Simulation summary

Q: What does r²SCAN molecular dynamics give for one impact of a neutral 50 eV Ar atom on F/SiO2(101) (α-cristobalite, F coverage 4.9 nm⁻²) (normal impact, in-plane distance from the aim point 0.67 Å for F (height 0.9 Å) and 1.21 Å for Si (depth 0.6 Å), sample at 0 K, depths referenced to the topmost host atom, negative outward) (remark: one trajectory, not a mean)?
A: The slab KE at t = 0.8 fs is 0.00 eV, the slab KE at t = 5 fs is 0.00 eV, the slab KE at t = 9.2 fs is 0.03 eV, the slab KE at t = 13.4 fs is 1.50 eV, the slab KE at t = 16.1 fs is 6.50 eV and the slab KE at t = 19.2 fs is 13.13 eV.

Q: What does r²SCAN molecular dynamics give for one impact of a neutral 75 eV Ar atom on bare Si(100), with buckled dimers (p(2×2)) (incident along the normal, on a line that passes 1.79 Å from Si at the top and 0.84 Å from Si 1.4 Å below the top, slab at 0 K, depths below the host's highest atom, negative above it) (remark: one trajectory, not a mean)?
A: The slab KE at t = 0.7 fs is 0.00 eV, the slab KE at t = 4.1 fs is 0.00 eV, the slab KE at t = 7.5 fs is 0.00 eV, the slab KE at t = 11 fs is 0.03 eV, the slab KE at t = 14.4 fs is 0.19 eV and the slab KE at t = 18 fs is 0.86 eV.

Task: estimate the r²SCAN molecular dynamics result for one impact of a neutral 50 eV Ar atom on pristine (100) facet of TiN (incident at 55° from the normal, on a line that passes 1.89 Å from N at the top and 1.72 Å from Ti 0.2 Å below the top, slab at 0 K, depths below the host's highest atom, negative above it) (remark: one trajectory, not a mean).
Answer: slab KE at t = 0.8 fs 0.00 eV, slab KE at t = 5 fs 0.00 eV, slab KE at t = 9.2 fs 0.00 eV, slab KE at t = 13.4 fs 0.00 eV, slab KE at t = 17.6 fs 0.01 eV and slab KE at t = 21.8 fs 0.07 eV

Q: What does r²SCAN molecular dynamics give for one impact of a neutral 25 eV Ar atom on clean m-HfO2(-111) (angle of incidence 30° (normal = 0°), 1.97 Å from O 1.0 Å below the top and 0.48 Å from Hf 1.5 Å below the top, 0 K, depth below the topmost host atom, negative for positions above it) (remark: one trajectory, not a mean)?
A: The slab KE at t = 37.4 fs is 2.68 eV, the slab KE at t = 41.6 fs is 7.02 eV, the slab KE at t = 59.2 fs is 7.37 eV, the slab KE at t = 67.3 fs is 5.66 eV, the slab KE at t = 75.4 fs is 4.67 eV and the slab KE at t = 91.6 fs is 4.06 eV.